compound & system & theory & remark & result \\
\hline
H interstitial in amorphous SnO2 & simulation cell of 156 atoms, sample ID 4 & HSE06 hybrid DFT & a learned potential made the glass; not checked against measurements; the RPA puts such levels lower in energy & transition level below conduction band (+1/-1, between each charge's most stable site, counting only the hydride at -1) -1.20 eV; transition level below conduction band (+1/-1, between each charge's most stable site) -0.57 eV \\
amorphous indium gallium zinc oxide (In:Ga:Zn = 2:3:1 in atomic ratio) with interstitial oxygen & site stable as a peroxide at charge 0, O coordinated by Ga (1.90 Å) and In (2.16 Å), its partner O by Ga (1.94 Å) and Zn (2.18 Å) & HSE06 hybrid DFT & a learned potential made the glass; not checked against measurements, and a related check on crystals missed; a single hole may be bound too weakly; one site in one model; includes a lasting rearrangement of the glass & transition level below conduction band (0/-1) 0.92 eV; transition level below conduction band (-1/-2) 1.84 eV; transition level above valence band (0/-1) 1.67 eV; transition level above valence band (-1/-2) 0.76 eV \\
F_O in amorphous In-Ga-Zn-O (In:Ga:Zn = 10:1:1) & fourfold O site in the pristine host, with Zn at 2.03 Å and In at 2.13, 2.16 and 2.37 Å & HISS & a learned potential made the glass; not checked against measurements; one site in one model; one of its charges may have a lower form; includes a lasting rearrangement of the glass & transition level below conduction band (+1/-1) -0.47 eV \\
Mg-substituted h-BN monolayer with an adjacent V_N, Mg on the B sublattice, free-standing & - & r²SCAN+rVV10 & the conduction band edge is a weakly bound state; such values missed their lab check & transition level below conduction band (+1/0) 5.55 eV; transition level below conduction band (0/-1) 1.35 eV \\
Cl_O in amorphous In-Ga-Zn-O (In:Ga:Zn = 1:1:2) & mean of the values at the individual sites & HSE06 (relaxed in HSE06) & a learned potential made the glass; not checked against measurements; some of its traps are shallow in r2SCAN, and may ionise in a larger cell & transition level below conduction band (+1/-1) -0.88 eV \\
F on O's site in amorphous In-Ga-Zn oxide (In:Ga:Zn = 5:1:3) & at an O site originally bonded to Ga at 1.92 Å, Zn at 2.14 Å, In at 2.26 Å, In at 2.28 Å & HSE06 (relaxed in HSE06) & a learned potential made the glass; not checked against measurements; one site in one model; one of its charges may have a lower form & transition level below conduction band (+1/-1) -0.87 eV \\
vacant O site in amorphous In–Zn oxide (In:Zn = 2:1) & mean of the values at the individual sites & HSE06 hybrid DFT & a learned potential made the glass; not checked against measurements; the RPA puts such levels lower in energy; some of its traps are shallow in r2SCAN, and may ionise in a larger cell; leaves out sites that trap nothing; at some sites another trap is over 1 eV lower & transition level below conduction band (+2/0, after any downhill hop at each charge) -0.70 eV \\
vacant O site in amorphous In–W oxide (In:W = 14:1) & O site coordinated to 4 In, mean of 8 sites & HSE06 hybrid DFT & a learned potential made the glass; not checked against measurements; the RPA puts such levels lower in energy; single trapped electrons weren't searched, and may be lower in hybrids; some of its traps are shallow in r2SCAN, and may ionise in a larger cell; leaves out sites that trap nothing; at some sites another trap is over 1 eV lower & transition level below conduction band (+2/0) -0.59 eV; transition level below conduction band (+2/0, after any downhill hop at each charge) -0.61 eV \\
N on O's site in amorphous Ga-Zn oxide (Ga:Zn = 1:2) & at an O site originally bonded to Ga at 1.85 Å, Zn at 2.01 Å, Zn at 2.01 Å, Zn at 2.10 Å & DD-PBE0 & a learned potential made the glass; not checked against measurements, and a related check on crystals missed; one site in one model; may include the glass's own relaxation & transition level below conduction band (+1/-1) 2.13 eV; transition level above valence band (+1/-1) 1.87 eV \\
single hydrogen atom at an oxygen vacancy site in amorphous In-Ga-Sn oxide, cation ratio In:Ga:Sn = 4:1:1 & mean of the values at the individual sites & HISS & a learned potential made the glass; not checked against measurements; some of its traps are shallow in r2SCAN, and may ionise in a larger cell; leaves out sites that trap nothing; at some sites another trap is over 1 eV lower & transition level below conduction band (+1/-1) -0.61 eV; transition level below conduction band (+1/-1, after any downhill hop at each charge) -0.79 eV \\
amorphous indium tin zinc oxide (In:Sn:Zn = 3:1:2 in atomic ratio) with interstitial hydrogen & simulation cell of 145 atoms, sample ID 3 & r2SCAN meta-GGA & a learned potential made the glass; not checked against measurements; the RPA puts such levels lower in energy; the trap may ionise in a larger cell & transition level below conduction band (+1/-1, between each charge's most stable site) -1.03 eV \\
tetragonal barium titanate & Ba-site Cu (Cu_Ba) & DD-RSH-CAM & the perfect host is probably unstable at 0 K; less sure for a partly filled d or f shell; this method missed its lab check & transition level below conduction band (0/-1) 0.35 eV \\
interstitial hydrogen in amorphous tin zinc oxide (Sn:Zn = 1:1) & mean of the values at the individual sites & r2SCAN meta-GGA & a learned potential made the glass; not checked against measurements; the RPA puts such levels lower in energy; some of its traps are shallow in r2SCAN, and may ionise in a larger cell & transition level below conduction band (+1/-1) -0.84 eV; transition level below conduction band (+1/-1, after any downhill hop at each charge) -0.84 eV \\
O interstitial in amorphous InGaZnO4 & at a site where it rests at charge 0 as a peroxide ion, with O bonded to Ga at 1.86 Å, and O bonded to Zn at 2.01 Å, In at 2.15 Å & HSE06 (relaxed in HSE06) & a learned potential made the glass; not checked against measurements, and a related check on crystals missed; the RPA puts such levels lower in energy; one site in one model; includes a lasting rearrangement of the glass & transition level below conduction band (0/-2) 1.16 eV \\
self-trapped holes (a peroxide at charge +2) in amorphous Ga-Zn oxide (Ga:Zn = 1:1) & on atoms within a few Å of an O site at the top of the valence band, originally bonded to Ga at 1.99 Å, Zn at 2.00 Å, Zn at 2.04 Å, Ga at 2.05 Å & HSE06 (relaxed in HSE06) & a learned potential made the glass; not checked against measurements, and a related check on crystals missed; one site in one model & transition level below conduction band (+2/0) 2.01 eV; transition level below conduction band (+2/+1) 1.52 eV; transition level below conduction band (+1/0) 2.50 eV; transition level above valence band (+2/0) 0.85 eV; transition level above valence band (+2/+1) 1.35 eV; transition level above valence band (+1/0) 0.36 eV \\
interstitial hydrogen in amorphous indium germanium oxide (In:Ge = 5:1) & simulation cell of 155 atoms, sample ID 3 & HSE06 (relaxed in HSE06) & a learned potential made the glass; not checked against measurements; the RPA puts such levels lower in energy & transition level below conduction band (+1/-1, between each charge's most stable site, counting only the hydride at -1) -1.07 eV; transition level below conduction band (+1/-1, between each charge's most stable site) -0.66 eV \\